Calculated properties

Q: What does ωB97X-D3(BJ) give for gaseous IrCl(PF3)2⁻ (doublet, anion of: chlorobis(trifluorophosphine)iridium)?
A: The zero point energy (ZPE) is 0.590 eV.

Task: estimate the HSE06-D3(BJ)//r2SCAN+rVV10 result for the reaction MoF6 → MoF5* + F* (dissociative adsorption) on bare α-Al2O3(0001) (1.37 nm² cell) (remark: not checked against measurements).
Answer: best-site reaction energy, separated reactants to product (best of the sites found) -3.53 eV

Q: What does transition-state theory on HSE06-D3(BJ)//r2SCAN+rVV10 give for the reaction O-H* + Ru(acac)3 → O-Ru(acac)2* + Hacac (Ru(acac)3 = tris(acetylacetonato)ruthenium) at a full inhibitor layer of bis(dimethylamino)dimethylsilane (bound by SiMe2(NMe2)2 + H* → SiC4H12N* + C2H7N; 2.1 per nm²), less one molecule per cell, on amorphous SiO2 with 4.1 OH per nm² (1.45 nm² cell, gas at 10 Pa) (remark: not checked against measurements; one patch of a glass that a learned potential made; the reference layer relaxed to a lower form; the slab has a lower form; with estimated vibrations)?
A: The lg(r_net / s⁻¹) per site, competing pathways excluded, T = 150 °C is -6.2, the lg(r_net / s⁻¹) per site, competing pathways excluded, T = 250 °C is -5.6 and the lg(r_net / s⁻¹) per site, competing pathways excluded, T = 350 °C is -5.4.

Task: estimate the r2SCAN ΔSCF on HSE06 geometries result for a Si atom (bonded to 4 O at 1.61 to 1.63 Å; bonded to the added O; 1.6 Å into the amorphous SiO2 from the interface) at an N dangling bond (backed by two Si) with O in place of the N (charge 0; 1.9 Å into the amorphous SiO2 from the interface) in a stack of nitrided SiO2/Si(001) (remark: atoms' shifts narrowly missed their lab check; one small model of the interface; the frozen core made Si's shifts 12% too large in test molecules).
Answer: Si 2p binding energy shift with respect to the same atom without the defect 0.43 eV

Q: What does transition-state theory on rev-vdW-DF2//r2SCAN+rVV10 give for the reaction [C5H7O2]* + Mo(MeCp)(CO)2(NO) → [C5H7O2]Mo(MeCp)(CO)(NO)* + CO (Mo(MeCp)(CO)2(NO) = dicarbonyl(methylcyclopentadienyl)(nitrosyl)molybdenum) at a full inhibitor layer of acetylacetone (enol) (bound by Hacac → C5H7O2* + ½ H2; 3.3 per nm²) on bare Mo(110) (1.54 nm² cell, gas at 10 Pa) (remark: not checked against measurements; an unconfirmed saddle; with estimated vibrations)?
A: The log10 k_fwd (k_fwd in s⁻¹, adsorbed reactant) at 250 °C is -14.7.

Q: What does r2SCAN+rVV10//rev-vdW-DF2 give for adsorbed RuF2 + adsorbed H → adsorbed RuF + adsorbed HF on Ru/Si-terminated CsCl-type RuSi(110) (remark: the same calculation in rev-vdW-DF2 missed its lab check)?
A: The ΔE‡ from the separately adsorbed reactants is 0.94 eV.

Q: What does r2SCAN+rVV10 give for vacancy-compensated Gd-doped Pca2₁ ZrO2, Gd on 6.25% of cation sites and vacancies on 1.56% of O sites ((111) thin film, in-plane biaxial strain +1%, one Zr30Gd2O63 quasirandom supercell, homogeneous ferroelectric switching along the polar/spacer layer-exchange path)?
A: The average anion displacement relative to the cations is 0.499 angstrom and the effective anion charge averaged over the switching path is -1.99 e.

Task: estimate the transition-state theory on r2SCAN+rVV10 (no better than guessing on published processes) result for the initial uptake of MoO2Br2 after the inhibitor aniline (100 Pa; a full layer wherever it stays) on bare Mo(110) versus amorphous Si3N4 with 4.3 NH2 and 4.3 NH per nm² (precursor at 10 Pa) (remark: this method missed its lab check on sticking probabilities; first steps on ideal surfaces, not a film's selectivity; one patch of a glass that a learned potential made; the slab has a lower form; this approach missed its lab check on selectivity).
Answer: log10(R_Mo(110)/R_Si3N4) for uptake at 250 °C -10.8, log10(R_Mo(110)/R_Si3N4) for uptake at 400 °C -9.5 and log10(R_Mo(110)/R_Si3N4) for uptake at 550 °C -8.5

Q: What does HSE06-D3(BJ)//r2SCAN+rVV10 give for the reaction Al* + 3 F* + 2 Zn(C2H5)2(g) → Al vacancy + AlF(C2H5)2(g) + 2 ZnF(C2H5)(g) at a top Al atom (originally bonded to 5 F) on α-AlF3(01-12) (CN = 5 site) (in-plane supercell area: 1.92 nm2) (remark: r2SCAN+rVV10 missed its lab check on which materials etch)?
A: The net reaction energy per atom removed is 6.54 eV.

Q: What does scalar-relativistic r2SCAN give for the Cu + Cs system (two neutral atoms in free space) (classical trajectories on the repulsive branch of the lowest potential curve found, at the stated c.m. energy) (remark: not checked against measurements)?
A: The cross section for momentum transfer at an energy of 100 eV is 4.40 Å², the cross section for momentum transfer at an energy of 300 eV is 2.82 Å², the cross section for momentum transfer at an energy of 1000 eV is 1.60 Å² and the cross section for momentum transfer at an energy of 3000 eV is 0.843 Å².

Task: estimate the a collision-limit estimate on ωB97M-V//PBE0-D3(BJ) result for the gas-phase reaction La(dmae)3 → La(dmae)2 + dmae (dmae: 2-dimethylaminoethoxo) (remark: not checked against measurements; the functionals disagree widely).
Answer: upper limit of log10 k∞ (k∞ in s⁻¹) at 200 °C -37.6, upper limit of log10 k∞ (k∞ in s⁻¹) at 300 °C -27.4 and upper limit of log10 k∞ (k∞ in s⁻¹) at 400 °C -20.2

Q: What does r2SCAN give for an In atom (bonded to 6 O; to 5 O without the defect; 3.30 Å from the defect) at interstitial H (charge -1; as H on metal; nearest metals In at 1.9 Å, In at 1.9 Å, In at 2.8 Å, In at 3.0 Å and In at 3.3 Å) in amorphous In-Ga oxide (In:Ga = 2:1) (remark: such values missed their lab check, which had only other elements; a learned potential made the glass; usually not the lowest form at this charge; includes a lasting rearrangement of the glass)?
A: The indium-115 quadrupolar coupling C_Q is -176 MHz and the electric-field-gradient (EFG) asymmetry η is 0.68.

Q: What does HSE06 give for an extra carbon atom in an interstitial position near the SiO2/SiC(11-20) boundary (4H polytype) (interface 1, 2.2 Å inside the a-SiO2, the +2 charge state binding to 1 O and 1 Si, the -2 state to 1 O and 2 Si) (remark: one site in one model; the defect moves or rebonds away from this site)?
A: The total spin magnetic moment (q = +2) is 0.00 μ_B, the d(C–O), shortest bond of the C atom, q = +2 is 1.108 angstrom and the IAO charge of the C atom, charge state +2 is 0.34 e.

Q: What does transition-state theory on r2SCAN+rVV10 give for the reaction MoCl5 → MoCl4* + Cl* at a full inhibitor layer of pyridine (bound by pyridine → C5H4N* + ½ H2; 4.7 per nm²) on bare W(110) (1.48 nm² cell, gas at 10 Pa) (remark: not checked against measurements; each molecule is taken to wait as the bound ion; from a constrained structure, not a true saddle; the adsorbed precursor is ionized, so this holds only at about one per cell; the inhibitors move aside, over an unknown barrier; the product can fall back, so it assumes a further step that takes 1 s; the top may be a constrained point on the way into the layer; with estimated vibrations)?
A: The lg(r_net / s⁻¹) per site, competing pathways excluded, T = 250 °C is -4.7, the lg(r_net / s⁻¹) per site, competing pathways excluded, T = 400 °C is -3.9 and the lg(r_net / s⁻¹) per site, competing pathways excluded, T = 550 °C is -3.5.

Task: estimate the transition-state theory on rev-vdW-DF2//r2SCAN+rVV10 result for the reaction [C5H5N]* + Ru(dmbd)(CO)3 → [C5H5N]Ru(dmbd)(CO)2* + CO (Ru(dmbd)(CO)3 = tricarbonyl(2,3-dimethylbutadiene)ruthenium) at a full inhibitor layer of pyridine (bound by pyridine → pyridine*; 2.5 per nm²) on bare ruthenium(0001) (10 Pa gas pressure, 1.57 nm² cell) (remark: not checked against measurements; from a constrained structure, not a true saddle; with estimated vibrations).
Answer: lg(r_net / s⁻¹) per site, competing pathways excluded, T = 150 °C -16.1, lg(r_net / s⁻¹) per site, competing pathways excluded, T = 250 °C -13.6 and lg(r_net / s⁻¹) per site, competing pathways excluded, T = 350 °C -11.8

Task: estimate the HSE06 on r2SCAN geometries result for an O atom (bonded to 3 In and 1 Ga; 2.38 Å from the defect) at interstitial H (charge +1; as a hydroxyl; nearest metals Zn at 2.4 Å, In at 2.6 Å, In at 2.7 Å, In at 2.8 Å and In at 2.8 Å) in InGaZnO4 quenched into the amorphous state at 3 K ps⁻¹ (remark: such values missed their lab check; a learned potential made the glass).
Answer: ¹⁷O C_Q -3.70 MHz

Q: What does ωB97M-V/SMD//B3LYP-D4 give for the intermediate in the aqueous cleavage of the Si-Si bond of Si(OSiH3)2(SiH3)-SiH3 (a cluster model of silicon under its native oxide) by HF (3 further explicit waters, etchant at 1 mol/L, associative path; at this point: adduct)?
A: The Si(central)–Si(leaving) Wiberg index is 0.91, the IAO-derived charge of the silicon center is 1.12 e, the q_IAO(leaving Si) is 0.31 e and the WBI(Si–F, new bond) is 0.41.

Q: What does optB88-vdW//rev-vdW-DF2 give for the reaction Me-amd* → CH3NC(CH3)NCH2* + H* on Al-terminated RuAl(100) (Me-amd: N,N'-dimethylacetamidinate) (remark: not checked against measurements)?
A: The energy of reaction with all species adsorbed separately is 0.34 eV.

Task: estimate the HSE06 (relaxed in HSE06) + transition-state theory with r2SCAN prefactors result for hydrogen interstitial defect in a-Ga-Zn-O, Ga/Zn = 1/1 (structure 4, 162 atoms per cell) (remark: a learned potential made the glass; the activation energy is too high, to judge by measurements).
Answer: log10 of the defect diffusion coefficient in cm²/s for charge state +1 at 100 °C -17.7, log10 of the defect diffusion coefficient in cm²/s for charge state +1 at 200 °C -14.3, log10 of the defect diffusion coefficient in cm²/s for charge state +1 at 300 °C -12.0 and log10 of the defect diffusion coefficient in cm²/s for charge state +1 at 400 °C -10.5

Task: estimate the HSE06 on r2SCAN geometries result for an O atom (bonded to 3 In; to 4 In without the defect; 3.09 Å from the defect) at an O vacancy holding two H (charge 0; as two H on metals; the missing O was bonded to 4 In; nearest metals In at 2.1 Å, In at 2.2 Å, In at 2.7 Å, In at 3.0 Å and In at 3.5 Å) in amorphous In-Zn-O with In:Zn = 2:1 (remark: such values missed their lab check; a learned potential made the glass; the structure isn't a minimum in HSE06; the sign means little, as η is near 1).
Answer: ¹⁷O C_Q 4.12 MHz

Task: estimate the r2SCAN result for tetragonal (P42/nmc) Hf0.5Zr0.5O2 with Gd on 12.5% of the cation sites and compensating vacancies on 3.12% of the O sites (clamped to the polar phase's (001) plane at -2% biaxial strain, in its own lowest orientation, one quasi-random Hf14Zr14Gd4O62 cell) (remark: the same calculation in r2SCAN+rVV10 missed its lab check; the tetragonal cell is distorted, and is tetragonal only on average; nearer to cubic than to tetragonal).
Answer: mean static dielectric constant at fixed strain 27.8, static relative permittivity perpendicular to the film (constant strain, fourfold axis normal to the film) 23.8, ε_min^S (static, smallest principal value) 23.0, intermediate principal value of the clamped static dielectric tensor 28.4 and largest principal static εr at constant strain 32.0

Q: What does r2SCAN give for a free-standing 1.17 nm thick (110) film of Nb (Im-3m) (5 atomic layers, 300 K, current along [1-1-1]) (remark: not checked against measurements)?
A: The ballistic-limit G/W (chemical potential shift Δμ = -0.2 eV) is 23.3 G₀/nm, the ballistic-limit G/W (chemical potential shift Δμ = -0.1 eV) is 21.9 G₀/nm, the ballistic-limit G/W (chemical potential shift Δμ = +0.1 eV) is 19.5 G₀/nm and the ballistic-limit G/W (chemical potential shift Δμ = +0.2 eV) is 18.5 G₀/nm.

Task: estimate the RPBE result for Sn substituting for Al at the Σ3 (112)[1-10] symmetric tilt grain boundary in NiAl with the CsCl structure (solute coverage of one atom per 0.80 nm²) (remark: not checked against measurements).
Answer: Rice-Wang change in work of separation per solute atom, solute at its most stable site on either fracture surface (negative if embrittling) -1.65 eV

Task: estimate the ωB97M-V//ωB97X-D3(BJ) result for gaseous MoO2Cl(py) (name: chlorodioxo(pyridine)molybdenum) (remark: not checked against measurements).
Answer: adiabatic ionisation energy 7.02 eV